Calculated properties

When a 3-atom Ir cluster on Ru(0001), with a quarter layer of O in hcp hollows (2×2) (lowest form found, including any reaction with the surface) is calculated with PBEsol (remark: the same calculation in r2SCAN+rVV10 missed its lab check; it reacts with the surface, and a lower structure may well be missing), the energy per atom to break the cluster up completely into isolated adatoms on the surface is 1.21 eV, the formation energy per atom with respect to bulk metal is 1.42 eV and the E_b = (E_slab + n E_atom − E_cluster/slab)/n is 6.95 eV. When a 2-atom tungsten nucleus on the clean α-Al2O3(0001) surface (lowest-energy isomer identified, without surface reaction) is calculated with PBEsol (remark: the same calculation in r2SCAN+rVV10 missed its lab check), the energy per atom to break the cluster up completely into isolated adatoms on the surface is 1.85 eV, the detachment energy of one atom to an isolated adatom is 3.69 eV, the formation energy per atom with respect to bulk metal is 4.75 eV and the E_b = (E_slab + n E_atom − E_cluster/slab)/n is 4.39 eV. We ran PBEsol on silver cluster (n = 6) on a bare monoclinic-phase HfO2(-111) substrate (lowest-energy isomer identified, without surface reaction) (remark: the same calculation in r2SCAN+rVV10 missed its lab check) and found that its energy per atom to break the cluster up completely into isolated adatoms on the surface is 1.25 eV, its detachment energy of one atom to an isolated adatom is 1.88 eV, its formation energy per atom with respect to bulk metal is 1.08 eV, its E_b = (E_slab + n E_atom − E_cluster/slab)/n is 2.01 eV, its binding energy relative to separate adsorbed clusters of 4 and 2 atoms (positive if bound) is 1.15 eV and its binding energy relative to separate adsorbed clusters of 3 and 3 atoms (positive if bound) is 1.98 eV. When platinum cluster (n = 6) on a monolayer WS2 support (lowest-energy isomer identified, without surface reaction) is calculated with HSE06+D3(BJ)//r2SCAN+rVV10 (remark: the same calculation in r2SCAN+rVV10 missed its lab check; the program warned about an electronic state), the energy per atom to break the cluster up completely into isolated adatoms on the surface is 1.06 eV, the E_b = (E_slab + n E_atom − E_cluster/slab)/n is 3.78 eV and the binding energy relative to separate adsorbed clusters of 4 and 2 atoms (positive if bound) is 2.16 eV.